{"compound": "monoclinic In₇Ga₂Bi₂", "space_group": "C2/m, no. 12", "method": "r2SCAN", "atomic volume [A^3/atom]": 26.4}
{"compound": "MnNb2O6", "space_group": "C2/m", "method": "HSE06", "calculated lowest direct bandgap [eV]": 3.84}
{"compound": "cubic Cs₂AgCeBr₆", "space_group": "Fm3̄m, no. 225", "method": "r²SCAN+U", "formation energy [eV/atom]": -1.84}
{"compound": "Au3In2Bi", "space_group": "Cmcm", "method": "r2SCAN", "calculated fundamental gap including spin–orbit effects [eV]": 0.00}